Crystal & Method & Remark & Ti-C distance in the transition state (breaking bond) [Å] & Magnitude of the transition state's imaginary frequency (rigid slab) [cm-1] & Net Bader charge on the adsorbate in the transition state [e] & Zero-point correction to the forward barrier [eV] \\
\hline
reaction Ti(cyclo[CCHCHCHCHCH])(C6H6)* → Ti(C6H6)* + cyclo[CCHCHCHCHCH]* on Al-terminated γ-TiAl(110) & rev-vdW-DF2 & the program warned about an electronic state & 3.30 & 43 & -0.47 & -0.01 \\
breakdown of Ti(CH3)Cl already adsorbed on N/Ti-terminated TiN(100) into TiCl* and CH3* & rev-vdW-DF2 & - & 4.05 & 41 & -0.24 & -0.01 \\